Simulation summary

According to r²SCAN, La2Mo2O9 (space group P1) has a single-crystal elastic constant C11 of 135 GPa, a single-crystal elastic constant C12 of 52.9 GPa, a single-crystal elastic constant C13 of 44.3 GPa, a single-crystal elastic constant C22 of 151 GPa, a single-crystal elastic constant C23 of 58.4 GPa and a single-crystal elastic constant C33 of 111 GPa.
According to r²SCAN, AlCoFe2 (space group Immm) has a log-log slope of magnetic moment versus volume of 0.75 and an incompressibility K of 156 GPa.
According to r²SCAN, Ag2S4SnZn (space group I-4) has a splitting of the top two valence bands of 0.14 eV.
According to r²SCAN, Au4CaMgY2 (space group R-3m) has a volume-normalised absorption cross-section of a small spherical particle in water over 400–700 nm of 31 μm²/μm³ and a volume-normalised absorption cross-section of a small spherical particle in water over 700–1350 nm of 4.0 μm²/μm³.
At the r²SCAN+rVV10 level, Au4Bi4Ca (space group I4/m) shows a computed bandgap energy of 0.00 eV.
According to HSE06, BC2F2LiO4 (space group Cmcm) has a computed bandgap energy of 5.59 eV.
At the r²SCAN level, B2BiO6Sc (space group R-3) shows a principal component of the electric field gradient at the oxygen site of -5.84 ×10²¹ V/m², an O quadrupolar asymmetry parameter η_Q of 0.69, an abs(C_Q) for O of 3.62 MHz and a highest O NQR frequency of 1.01 MHz.
According to r²SCAN, Ga6Yb (space group P4/nbm) has a color coordinate L* of 84, an a* value of -1, a CIE 1976 b* coordinate of 0.00 and a CIE 1976 a,b chroma of 1.